Computed values

3C-carborundum (No. 216), N interstitial defect (Nᵢ), 3C polytype, charge 0, spin 1/2, about C2v symmetry, nucleus: C with 4 Si at 1.85 to 1.89 Å, 2.79 Å from the atom with the most spin, mean of 4 alike | HSE06 hybrid DFT | ¹³C hyperfine A-tensor eigenvalue closest to zero 13.4 MHz | principal ¹³C hyperfine coupling constant of intermediate magnitude 13.6 MHz | principal ¹³C hyperfine coupling constant of largest magnitude 21.4 MHz | core spin-polarisation contribution to the ¹³C Fermi contact term -2.16 MHz